Simulation summary

With rev-vdW-DF2, we obtain for (CH3)3CN-precovered Mo(110) (2.9 (CH3)3CN per nm²) with adsorbed COOH (surface cell area 1.75 nm²) a net Bader charge on the adsorbate of -1.12 e, a work function change on adsorption of 0.00 eV and a highest harmonic wavenumber of the adsorbate of 3447 cm-1.

Calculations on an adsorbed H atom on the Al-terminated Al3Ta(110) surface precovered with 15.8 Ta atoms/nm² (surface cell area 1.4 nm²) with rev-vdW-DF2 yield a net Bader charge on the adsorbate of -0.56 e, a work function change on adsorption of 0.08 eV and a highest harmonic wavenumber of the adsorbate of 1268 cm-1.

With rev-vdW-DF2, we obtain for CH2CHCH2-precovered Ir(111) (2.9 CH2CHCH2 per nm²) with adsorbed HI (surface cell area 1.03 nm²) (remark: an adsorbed state may be short-lived) a net Bader charge on the adsorbate of -0.33 e, a work function change on adsorption of 1.00 eV and a highest harmonic wavenumber of the adsorbate of 1073 cm-1.

With rev-vdW-DF2, we obtain for Si2Cl6* on NbSi2(10-12) (Si-terminated) with 7.8 Cl per nm² pre-adsorbed (surface cell area 1.53 nm²) (remark: the surface itself rearranges; the layer rearranges into a lower form than its reference) a net Bader charge on the adsorbate of 0.01 e, a work function change on adsorption of -0.06 eV and a highest harmonic wavenumber of the adsorbate of 591 cm-1.

Calculations on SiH2I on PF3-covered, Si-terminated NiSi2(111) (PF3 coverage 1.7 nm⁻²) (surface cell area 1.15 nm²) with rev-vdW-DF2 (remark: an adsorbed state may be short-lived) yield a net Bader charge on the adsorbate of -0.08 e, a work function change on adsorption of 0.20 eV and a highest harmonic wavenumber of the adsorbate of 2133 cm-1.

Calculations on pyridine adsorbed on bare Si(111), with adatoms and rest atoms (2×2) (molecular adsorption, coverage 0.65 nm⁻²) with r2SCAN+rVV10 (remark: some Bader basins are ill defined) yield a net Bader charge on the adsorbate of -1.21 e.

Calculations on CH3 adsorbed on the Rh(211) surface with 7.5 preadsorbed CH3 per nm² (surface cell area 1.07 nm²) with rev-vdW-DF2 yield a net Bader charge on the adsorbate of -0.14 e, a work function change on adsorption of 0.02 eV and a highest harmonic wavenumber of the adsorbate of 3069 cm-1.

Calculations on acetylacetone (enol) adsorbed on Ge(111), with one Cl on each top Ge atom (molecular adsorption, coverage 0.80 nm⁻²) with r2SCAN+rVV10 yield a net Bader charge on the adsorbate of 0.01 e and a vacuum level shift on adsorption of -0.08 eV.

With rev-vdW-DF2, we obtain for CH3-precovered Ru(0001) (5.9 CH3 per nm²) with adsorbed HCHO (surface cell area 1.02 nm²) a net Bader charge on the adsorbate of -0.66 e, a work function change on adsorption of 0.38 eV and a highest harmonic wavenumber of the adsorbate of 2960 cm-1.

With rev-vdW-DF2, we obtain for cyclo-C(CCH3)CHCHCHCH_ads at the Co/Si-terminated CoSi2(110) surface (remark: the surface itself rearranges) a net Bader charge on the adsorbate of -2.40 e, a work function change on adsorption (one adsorbate per 1.21 nm²) of -0.70 eV and a highest harmonic wavenumber of the adsorbate of 3000 cm-1.

With rev-vdW-DF2, we obtain for atomic H adsorbed on Si-terminated IrSi(011) (axes b < a < c) precovered with 10.2 H per nm² (1.57 nm² cell) a net Bader charge on the adsorbate of -0.08 e, a work function change on adsorption of -0.02 eV and a highest harmonic wavenumber of the adsorbate of 2094 cm-1.

With r2SCAN+rVV10, we obtain for GaMe3 adsorbed on AlN(0001), with OH on three in four of the top Al atoms and H2O on the rest (molecular adsorption, coverage 1.00 nm⁻²) (remark: the slab has an unscreened polarization field; the surface is metastable, as it has a lower form; a bond of the surface opens) a net Bader charge on the adsorbate of -0.03 e and a vacuum level shift on adsorption of 0.47 eV.

Calculations on SiH3(NMe2) adsorbed on bare tetragonal W2N(001), of the β-Mo2N type (coverage 0.68 per nm², intact) with r2SCAN+rVV10 (remark: partly dissociated, with a bond stretched by over 18%; the surface is metastable, as it has a lower form; at best metastable, as a reacted form is lower in r2SCAN+rVV10) yield a net Bader charge on the adsorbate of -0.50 e and a work function change on adsorption of -0.15 eV.

Calculations on CH3CHCH3 adsorbed on Al/Cu-terminated η2-CuAl(001) (axes b < c < a) with rev-vdW-DF2 yield a net Bader charge on the adsorbate of -0.72 e, a work function change on adsorption (one adsorbate per 1.23 nm²) of 0.00 eV and a highest harmonic wavenumber of the adsorbate of 2969 cm-1.

Calculations on H2O2 adsorbed on GaN(0001), with OH on three in four of the top Ga atoms and H2O on the rest (coverage 0.95 per nm², intact) with r2SCAN+rVV10 (remark: the slab has an unscreened polarization field; the surface is metastable, as it has a lower form; at best metastable, as a reacted form is lower in r2SCAN+rVV10) yield a net Bader charge on the adsorbate of -0.01 e and a vacuum level shift on adsorption of 0.65 eV.

With rev-vdW-DF2, we obtain for Al(CH3)Cp adsorbed on Al-terminated NiAl(100) (remark: an adsorbate's ring lies on the surface, and has nearly left its metal) a net Bader charge on the adsorbate of -2.27 e, a work function change on adsorption (one adsorbate per 1.0 nm²) of 0.24 eV and a highest harmonic wavenumber of the adsorbate of 3006 cm-1.

Calculations on SiH2F adsorbed on the NiSi (010) facet terminated by nickel and silicon (b axis shortest, c axis longest) with rev-vdW-DF2 (remark: a bond is so stretched that an adsorbate may be little more than its pieces; some starts fell apart, so it may be short-lived) yield a net Bader charge on the adsorbate of -0.51 e, a work function change on adsorption (one adsorbate per 1.16 nm²) of 0.12 eV and a highest harmonic wavenumber of the adsorbate of 1478 cm-1.

Calculations on Rh(CO)* on Si-terminated RhSi(011) (MnP prototype, b < a < c) at a preadsorbed Cl coverage of 2.5 nm⁻² (surface cell area 1.58 nm²) with rev-vdW-DF2 yield a net Bader charge on the adsorbate of -0.40 e, a work function change on adsorption of -0.02 eV and a highest harmonic wavenumber of the adsorbate of 1988 cm-1.

With rev-vdW-DF2, we obtain for CH3 adsorbed on Al/Co-terminated CoAl(110) precovered with 6.6 Al(CH3) per nm² (0.91 nm² cell) (remark: the layer rearranges into a higher form than its reference, and a lower one may exist) a net Bader charge on the adsorbate of -0.37 e, a work function change on adsorption of -0.03 eV and a highest harmonic wavenumber of the adsorbate of 2996 cm-1.

Calculations on Al(Me-amd) adsorbed on Al/Ru-terminated RuAl(110) (Me-amd: N,N'-dimethylacetamidinate) with rev-vdW-DF2 yield a net Bader charge on the adsorbate of 1.11 e, a work function change on adsorption (one adsorbate per 1.01 nm²) of -1.42 eV and a highest harmonic wavenumber of the adsorbate of 3057 cm-1.

Calculations on Ta(CH3)(NH)Cl adsorbed on the nitrogen-terminated (10-11) face of epsilon-phase TaN with rev-vdW-DF2 (remark: some starts fell apart, so it may be short-lived) yield a net Bader charge on the adsorbate of -0.52 e, a work function change on adsorption (one adsorbate per 1.12 nm²) of -0.26 eV and a highest harmonic wavenumber of the adsorbate of 3294 cm-1.

Calculations on CHC adsorbed on Ni-terminated δ-Ni2Si(100) (axes b < a < c) precovered with 15.3 Si per nm² (surface cell area 1.05 nm²) with rev-vdW-DF2 yield a net Bader charge on the adsorbate of -1.97 e, a work function change on adsorption of -0.08 eV and a highest harmonic wavenumber of the adsorbate of 2995 cm-1.

Calculations on acetylacetone (enol) adsorbed on bare monoclinic ZrO2(001) (molecular adsorption, coverage 0.93 nm⁻²) with r2SCAN+rVV10 (remark: the surface is metastable, as it has a lower form; at best metastable, as a reacted form is lower in r2SCAN+rVV10; a bond of the surface opens) yield a net Bader charge on the adsorbate of -0.09 e and a vacuum level shift on adsorption of -0.84 eV.

Calculations on SiH3SiH2 on the Si-terminated tetragonal MoSi2(112) surface at an initial Cl coverage of 8.1 atoms/nm² (surface cell area 1.24 nm²) with rev-vdW-DF2 (remark: the surface itself rearranges; the layer rearranges into a higher form than its reference, and a lower one may exist; the layer has a lower arrangement that the search missed; may include a further rebuilding of the surface) yield a net Bader charge on the adsorbate of 0.30 e, a work function change on adsorption of -0.30 eV and a highest harmonic wavenumber of the adsorbate of 2185 cm-1.